First-principles data

Within DFT-r2SCAN, Ga<sub>2</sub>Pu [P6/mmm, no. 191] is found to have an average QTAIM atomic volume of Pu of 21.8 Å3 and an average QTAIM atomic volume of Ga of 19.6 Å3. CaIr2Si [I41/amd] was studied in DFT-r2SCAN, where its average QTAIM atomic volume of Ca equals 12.6 Å3, its average QTAIM atomic volume of Ir equals 24.8 Å3 and its average QTAIM atomic volume of Si equals 10.0 Å3. GaRuMnV [F-43m, no. 216] was studied in DFT-r2SCAN, where its average QTAIM atomic volume of V equals 10.1 Å3, its average QTAIM atomic volume of Mn equals 12.0 Å3, its average QTAIM atomic volume of Ru equals 18.2 Å3 and its average QTAIM atomic volume of Ga equals 12.9 Å3. Within DFT-r2SCAN, Ni<sub>6</sub>La<sub>3</sub>Sb<sub>5</sub> [Pmmn, no. 59] is found to have an average QTAIM atomic volume of La of 21.8 Å3, an average QTAIM atomic volume of Ni of 15.2 Å3 and an average QTAIM atomic volume of Sb of 25.5 Å3. BaSrIrCu [R3m] was studied in r²SCAN+rVV10, where its average QTAIM atomic volume of Ba equals 39.6 Å3, its average QTAIM atomic volume of Sr equals 38.2 Å3, its average QTAIM atomic volume of Ir equals 32.2 Å3 and its average QTAIM atomic volume of Cu equals 19.1 Å3. Within DFT-r2SCAN, Hf4Ru5Al [P4/mmm] is found to have an average QTAIM atomic volume of Hf of 12.6 Å3, an average QTAIM atomic volume of Ru of 20.9 Å3 and an average QTAIM atomic volume of Al of 7.0 Å3. C<sub>6</sub>H<sub>10</sub>N<sub>4</sub>O<sub>4</sub> [P-1, no. 2] was studied in r²SCAN+rVV10, where its average QTAIM atomic volume of C equals 6.2 Å3, its average QTAIM atomic volume of H equals 5.1 Å3, its average QTAIM atomic volume of O equals 17.9 Å3 and its average QTAIM atomic volume of N equals 12.8 Å3. LaZnF5 [C2/c] was studied in DFT-r2SCAN, where its average QTAIM atomic volume of La equals 18.8 Å3, its average QTAIM atomic volume of Zn equals 8.7 Å3 and its average QTAIM atomic volume of F equals 16.6 Å3. RuNb<sub>2</sub>Te<sub>4</sub> [C2/m, no. 12] was studied in DFT-r2SCAN, where its average QTAIM atomic volume of Ru equals 17.5 Å3, its average QTAIM atomic volume of Nb equals 16.0 Å3 and its average QTAIM atomic volume of Te equals 28.1 Å3. Within DFT-r2SCAN, Pt<sub>6</sub>CoFe<sub>3</sub> [P2<sub>1</sub>/m, no. 11] is found to have an average QTAIM atomic volume of Fe of 9.8 Å3, an average QTAIM atomic volume of Co of 10.2 Å3 and an average QTAIM atomic volume of Pt of 17.0 Å3. Within DFT-r2SCAN, CuCo4GaSe8 [F-43m] is found to have an average QTAIM atomic volume of Cu of 15.5 Å3, an average QTAIM atomic volume of Co of 10.3 Å3, an average QTAIM atomic volume of Ga of 15.1 Å3 and an average QTAIM atomic volume of Se of 23.0 Å3. PtCrGeO6 [P42nm] was studied in DFT-r2SCAN, where its average QTAIM atomic volume of Pt equals 11.9 Å3, its average QTAIM atomic volume of Cr equals 6.9 Å3, its average QTAIM atomic volume of Ge equals 6.1 Å3 and its average QTAIM atomic volume of O equals 10.7 Å3. Within DFT-r2SCAN, La3Ir2Si4 [C2/m] is found to have an average QTAIM atomic volume of La of 22.1 Å3, an average QTAIM atomic volume of Ir of 24.9 Å3 and an average QTAIM atomic volume of Si of 18.8 Å3. Within DFT-r2SCAN, GaRhTi [P6<sub>3</sub>/mmc, no. 194] is found to have an average QTAIM atomic volume of Ti of 10.4 Å3, an average QTAIM atomic volume of Rh of 19.4 Å3 and an average QTAIM atomic volume of Ga of 13.8 Å3. Within r²SCAN+rVV10, ZrScSb<sub>2</sub> [I4<sub>1</sub>/amd, no. 141] is found to have an average QTAIM atomic volume of Sc of 12.1 Å3, an average QTAIM atomic volume of Zr of 16.3 Å3 and an average QTAIM atomic volume of Sb of 35.4 Å3. Ba2Pd6InP [R-3m] was studied in DFT-r2SCAN, where its average QTAIM atomic volume of Ba equals 27.3 Å3, its average QTAIM atomic volume of Pd equals 22.1 Å3, its average QTAIM atomic volume of In equals 20.8 Å3 and its average QTAIM atomic volume of P equals 15.6 Å3. Within r²SCAN+rVV10, Al<sub>2</sub>Ba<sub>3</sub>Sb<sub>4</sub> [Pnma, no. 62] is found to have an average QTAIM atomic volume of Ba of 30.1 Å3, an average QTAIM atomic volume of Al of 10.7 Å3 and an average QTAIM atomic volume of Sb of 49.8 Å3. Pd<sub>4</sub>Mo [I4/m, no. 87] was studied in DFT-r2SCAN, where its average QTAIM atomic volume of Mo equals 13.4 Å3 and its average QTAIM atomic volume of Pd equals 15.2 Å3. C<sub>16</sub>H<sub>22</sub>Fe<sub>3</sub>N<sub>2</sub>O<sub>20</sub>P<sub>4</sub> [P-1, no. 2] was studied in r²SCAN+rVV10, where its average QTAIM atomic volume of N equals 13.9 Å3, its average QTAIM atomic volume of H equals 4.1 Å3, its average QTAIM atomic volume of Fe equals 10.4 Å3, its average QTAIM atomic volume of C equals 9.2 Å3, its average QTAIM atomic volume of P equals 3.5 Å3 and its average QTAIM atomic volume of O equals 16.4 Å3. Within DFT-r2SCAN, SnPtV<sub>6</sub> [Pm-3, no. 200] is found to have an average QTAIM atomic volume of V of 11.9 Å3, an average QTAIM atomic volume of Pt of 23.2 Å3 and an average QTAIM atomic volume of Sn of 22.1 Å3. PdSe<sub>2</sub> [Pbcn, no. 60] was studied in DFT-r2SCAN, where its average QTAIM atomic volume of Pd equals 17.5 Å3 and its average QTAIM atomic volume of Se equals 22.4 Å3. Within DFT-r2SCAN, CuIr<sub>2</sub>Y<sub>2</sub> [Immm, no. 71] is found to have an average QTAIM atomic volume of Y of 14.9 Å3, an average QTAIM atomic volume of Ir of 25.8 Å3 and an average QTAIM atomic volume of Cu of 16.1 Å3. Within DFT-r2SCAN, Ti4Ga2CN [P-3m1] is found to have an average QTAIM atomic volume of Ti of 9.7 Å3, an average QTAIM atomic volume of Ga of 21.5 Å3, an average QTAIM atomic volume of C of 12.8 Å3 and an average QTAIM atomic volume of N of 11.6 Å3. Tl2CdI2F2 [I4/mmm] was studied in r²SCAN+rVV10, where its average QTAIM atomic volume of Tl equals 27.6 Å3, its average QTAIM atomic volume of Cd equals 15.5 Å3, its average QTAIM atomic volume of I equals 42.7 Å3 and its average QTAIM atomic volume of F equals 13.9 Å3.